First-principles data

Crystal  Symmetry  Case  Functional  Remark  Result
monoclinic BaLaAuTe3  P21/m  -  PBEsol  -  cell length a 9.310 Å; lattice parameter b 4.515 Å; c-axis lattice parameter 9.990 Å
monoclinic ordered Ta0.25Nb0.75P  Cm  Ti-for-Nb substitution (Ti(Nb)) (site 3 of 3), dopant: Ti, 11.1%  r2SCAN  -  cell length a 11.90 Å; lattice parameter b 3.327 Å; c-axis lattice parameter 6.670 Å; average of the 6 shortest interatomic distances from the doping site 2.521 Å; relative change in mean atomic volume -0.264 %
Mn11Si5  Pm-3m  Al substituting for Si (site 1 of 3), 1 in 10  r2SCAN  doubtful  cell length a 5.646 Å; average of the 8 shortest interatomic distances from the doping site 2.474 Å; relative change in mean atomic volume 4.109 %
Cr2Ni9Sn  P4/mmm  -  r2SCAN  -  cell length a 3.587 Å; c-axis lattice parameter 10.73 Å
tetragonal In5Se8  I-4m2  Pb-for-In substitution (Pb(In)) (6-fold site), 1/10 substitution  r2SCAN  -  cell length a 7.944 Å; c-axis lattice parameter 11.38 Å; average of the 6 shortest interatomic distances from the doping site 2.823 Å; relative change in mean atomic volume 0.813 %
tetragonal ZnMn2Te4  I41/amd  -  r2SCAN  -  cell length a 8.146 Å; c-axis lattice parameter 11.56 Å
B1 PbSe  -  Rh-for-Pb substitution (Rh(Pb)), 1/16 substitution  r2SCAN  -  cell length a 6.131 Å; average of the 6 shortest interatomic distances from the doping site 2.705 Å; relative change in mean atomic volume -2.333 %
monoclinic MnFe6Co7  P2/m  Ag-for-Fe substitution (Ag(Fe)) (site 1 of 3), dopant: Ag, 16.7%  PBEsol  -  cell length a 2.466 Å; lattice parameter b 3.931 Å; c-axis lattice parameter 16.45 Å; average of the 8 shortest interatomic distances from the doping site 2.595 Å; relative change in mean atomic volume 4.170 %
cubic PtCu3  Pm-3m  Bi-for-Cu substitution (Bi(Cu)), 1/24 substitution  r2SCAN  -  cell length a 3.725 Å; average of the 12 shortest interatomic distances from the doping site 2.748 Å; relative change in mean atomic volume 3.425 %
trigonal Ti2Mo2SeTe7  P3m1  P-for-Te substitution (P(Te)) (site 2 of 7), 1/21 substitution  r²SCAN+rVV10  -  cell length a 3.609 Å; c-axis lattice parameter 27.69 Å; average of the 3 shortest interatomic distances from the doping site 2.409 Å; relative change in mean atomic volume 0.012 %
tetragonal Au2ZnAt4  P-42m  Ag-for-Zn substitution (Ag(Zn)), 1/4 substitution  r2SCAN  -  cell length a 6.534 Å; c-axis lattice parameter 6.252 Å; average of the 4 shortest interatomic distances from the doping site 2.905 Å; relative change in mean atomic volume 0.082 %
La5B2N4O2  P-1  Cl substituting for O, 1 in 4  r2SCAN  -  cell length a 3.705 Å; lattice parameter b 6.575 Å; c-axis lattice parameter 9.115 Å; average of the 7 shortest interatomic distances from the doping site 2.897 Å; relative change in mean atomic volume 3.498 %
monoclinic YSc4AlN6  P2/m  Sr-for-Y substitution (Sr(Y)), 1/4 substitution  r2SCAN  -  cell length a 5.599 Å; lattice parameter b 3.180 Å; c-axis lattice parameter 7.877 Å; average of the 6 shortest interatomic distances from the doping site 2.439 Å; relative change in mean atomic volume 1.591 %
monoclinic ordered Mg0.4Cd0.6Se  Cm  As-for-Se substitution (As(Se)) (site 1 of 5), 1/15 substitution  r2SCAN  -  cell length a 14.29 Å; lattice parameter b 4.228 Å; c-axis lattice parameter 10.56 Å; average of the 4 shortest interatomic distances from the doping site 2.628 Å; relative change in mean atomic volume 0.098 %
Li2B4O7  I41cd  F substituting for O (site 3 of 4), 1 in 28  HSE06  -  cell length a 9.390 Å; c-axis lattice parameter 11.25 Å; relative change in mean atomic volume 2.941 %
rhombohedral CuGePSe  R3m  As-for-Se substitution (As(Se)), 1/13 substitution  r2SCAN  -  cell length a 3.841 Å; c-axis lattice parameter 19.06 Å; average of the 4 shortest interatomic distances from the doping site 2.325 Å; relative change in mean atomic volume -0.199 %